First-principles data

Q: What does DFT (PBE) give for tetragonal lanthanum gold titanium oxide (LaAuTi$_{2}$O$_{6}$) in P4/mmm?
A: The effective mass of electrons is 0.42 m_e.

Task: estimate the TPSS result for trigonal GaB$_{3}$N$_{2}$P$_{2}$ in P3m1.
Answer: effective mass of electrons 0.33 m_e

Q: What does DFT (PBEsol) give for pyrochlore bismuth pyrostannate in Fd-3m (+3% biaxial strain in the (001) plane)?
A: The effective mass of electrons is 0.39 m_e.

Task: estimate the LAK result for tetragonal tungsten molybdenum oxide (WMoO$_{6}$) in P4cc (+2% biaxial strain in the (110) plane) (remark: doubtful).
Answer: effective mass of electrons 0.30 m_e

Task: estimate the DFT (PBEsol) result for WTeO6 in P4cc (remark: doubtful: the gap is so narrow that the bands may be inverted).
Answer: effective mass of electrons 0.31 m_e

Task: estimate the DFT (PBEsol) result for tetragonal zirconium orthogermanate in P-4m2.
Answer: effective mass of electrons 0.24 m_e

Task: estimate the PBEsol+U result for cubic cobalt rhodium oxide in Fd-3m.
Answer: effective mass of electrons 0.46 m_e

Q: What does DFT (LDA) give for tetragonal rubidium thallium fluoride (RbTlF$_{4}$) in P4/mbm?
A: The effective mass of electrons is 0.50 m_e.

Task: estimate the DFT (LDA) result for tetragonal potassium magnesium yttrium nitride (KMgYN$_{2}$) in P-4m2.
Answer: effective mass of electrons 0.32 m_e

Task: estimate the DFT (PBEsol) result for orthorhombic Cu$_{3}$TaAs$_{2}$I$_{2}$ in Cmm2 (-1.5% biaxial strain in the (010) plane).
Answer: effective mass of electrons 0.88 m_e

Task: estimate the rev-vdW-DF2 result for Ge2Ga2O5 in P-3m1.
Answer: effective mass of electrons 0.97 m_e

Q: What does DFT (r2SCAN) give for trigonal SnSeS in P3m1?
A: The effective mass of electrons is 0.34 m_e.

Q: What does DFT (PBE) give for Sc4GaN5 in R-3m?
A: The effective mass of electrons is 0.31 m_e.

Task: estimate the DFT (PBEsol) result for monoclinic Ga$_{2}$PAs in Cm (+0.8% uniaxial strain along [001]).
Answer: effective mass of electrons 0.15 m_e

Q: What does DFT (PBE) give for Ag2LiScCl6 in Fm-3m (at 6 GPa)?
A: The effective mass of electrons is 0.33 m_e.

Q: What does DFT (PBEsol) give for orthorhombic dicesium trisulfide in Cmc2$_{1}$?
A: The effective mass of electrons is 0.64 m_e.